Simulation summary

At the r²SCAN+rVV10 level, a surface Co atom (bonded to 9 Co, and to Cl of the adsorbate; 0.1 Å above the adsorbate-free surface's top heavy atom; one of 2 alike) beside intact adsorbed MoO2Cl2 on Co(0001) (clean surface) (adsorption density 1.19 nm⁻²) (remark: partly dissociated, with a bond stretched by over 18%; at best metastable, as a reacted form is lower) shows a minimum Co–Co bond length of 2.40 angstrom, a maximum Co–Co bond length of 2.53 angstrom and a length of the Co-Cl bond to the adsorbed species of 2.39 angstrom.